{"formula": "H–Si(110) (every top-layer Si singly H-terminated)", "case": "reaction Si-H* + PCl3 → Si-Cl* + PHCl2, 1.25 nm² surface unit cell", "xc": "ωB97M-V//r2SCAN+rVV10", "remark": "not checked against measurements", "reaction energy (from the separated reactants to the adsorbed products) [eV]": -0.95, "reaction energy (from the separated reactants to the separated products) [eV]": -0.65, "desorption energy of the gaseous product [eV]": 0.30}